Simulation summary

Formula, Space group, System, Theory, Result
Cd₂GeAs₄, Pnma, "Pb_{Cd} defect, site fraction 1/8", r2SCANh, theoretical maximum bandgap in the neighbourhood of the Fermi energy 0.532 eV; theoretical energy gap between occupied and unoccupied states 0.532 eV
CsVMo2O8, P-3m1, "(10-10) surface, 14.7 Å film", HISS, maximum site-projected spin moment 1.622 Bohr magnetons